DFT results

[hybrid DFT (HSE06)] RbKGa2Cl8 (R-3): theoretical bandgap energy = 6.15 eV
[hybrid DFT (HSE06)] monoclinic PdScAs (P2₁/m): theoretical bandgap energy = 0.00 eV
[DFT (r2SCAN)] tetragonal GaPt₁₂Zr₃ (P4/mmm): absorption cross section per unit volume of a small sphere in water from 400 to 700 nm = 7.9 μm²/μm³, absorption cross section per unit volume of a small sphere in water from 700 to 1350 nm = 2.0 μm²/μm³
[DFT (r2SCAN)] tetragonal PtIr₂Ti₃ (P4/mmm): elastic stiffness C11 = 390 GPa, elastic stiffness C12 = 112 GPa, elastic stiffness C13 = 171 GPa, elastic stiffness C33 = 351 GPa, elastic stiffness C44 = 95.6 GPa, elastic stiffness C66 = 64.5 GPa
[r2SCAN shifted to the HSE06 gap] Sr2ZnO3 (C2/c): n (λ = 589 nm, E at 18° to a) = 1.88, 589 nm refractive index for polarization 22° off the c-axis = 1.89, refractive index for 589 nm light polarised parallel to the b-axis = 1.93
[DFT (r2SCAN)] V2Ni9Sn (P4/mmm): magnetic moment per atom = 0.13 μB per atom
[DFT (r2SCAN)] monoclinic AuLi₅O₄ (C2/m): B/G ratio = 1.87, compressional wave velocity = 5.50 km/s, sound velocity v_T (shear mode) = 3.08 km/s, average speed of sound = 3.42 km/s, θ_Debye = 471 K, lower limit of lattice thermal conductivity = 1.4 W/m·K
[DFT (r2SCAN)] NiRuRh6 (P4/mmm): volume scaling exponent of the magnetic moment = 3.78, bulk modulus B = 273 GPa